Simulation summary

We ran Meep, on r2SCAN+rVV10 with the gap of HSE06 on Bi2O2S (space group Pnnm) and found that its wire-grid extinction ratio at 248 nm is 39.1 dB and its wire-grid transmittance at 248 nm is 42 %.
When Au4ZrSc3 (space group Im-3m, no. 229) is calculated with Meep, on r2SCAN, the wire-grid extinction ratio at 248 nm is 48.1 dB and the wire-grid transmittance at 248 nm is 42 %.
When TiPbS3 (space group Pnma, no. 62) is calculated with Meep, on r2SCAN with the gap of HSE06, the wire-grid extinction ratio at 248 nm is 40.2 dB and the wire-grid transmittance at 248 nm is 41 %.
When Al3Te5 (space group P2_1/c, no. 14) is calculated with Meep, on r2SCAN with the gap of HSE06, the wire-grid extinction ratio at 248 nm is 42.5 dB and the wire-grid transmittance at 248 nm is 39 %.
We ran Meep, on r2SCAN on Nb15Si4N21 (space group P-6m2, no. 187) (gap: HSE06, wavelength: 248, period: 100, width: 30, height: 150) and found that its wire-grid extinction ratio at 248 nm is 45.4 dB and its wire-grid transmittance at 248 nm is 42 %.
We ran Meep, on r2SCAN+rVV10 with the gap of HSE06 on PtIrHfScSb2 (space group R3m, no. 160) and found that its wire-grid extinction ratio at 248 nm is 42.1 dB and its wire-grid transmittance at 248 nm is 40 %.
When GaBa2LiP2Se (space group I-4m2, no. 119) is calculated with Meep, on r2SCAN with the gap of HSE06, the wire-grid extinction ratio at 248 nm is 43.4 dB and the wire-grid transmittance at 248 nm is 40 %.
When Ta2Bi4SrO11Te (space group Pmc2_1, no. 26) (gap: HSE06, wavelength: 248, period: 100, width: 30, height: 150) is calculated with Meep, on r2SCAN with the gap of HSE06, the wire-grid extinction ratio at 248 nm is 62.6 dB and the wire-grid transmittance at 248 nm is 41 %.
When RuCo3B5 (space group Cm, no. 8) is calculated with Meep, on r2SCAN, the wire-grid extinction ratio at 248 nm is 34.4 dB and the wire-grid transmittance at 248 nm is 44 %.
When AuCoO2 (space group R-3m, no. 166) (gap: HSE06, wavelength: 248, period: 100, width: 30, height: 150) is calculated with Meep, on PBEsol, the wire-grid extinction ratio at 248 nm is 20.5 dB and the wire-grid transmittance at 248 nm is 43 %.
When MoNb3O8 (space group Cm, no. 8) is calculated with Meep, on r2SCAN+U with the gap of HSE06, the wire-grid extinction ratio at 248 nm is 3.8 dB and the wire-grid transmittance at 248 nm is 86 %.
When In2MgTe4 (space group I-4, no. 82) is calculated with Meep, on r2SCAN+rVV10 with the gap of HSE06, the wire-grid extinction ratio at 248 nm is 43.2 dB and the wire-grid transmittance at 248 nm is 41 %.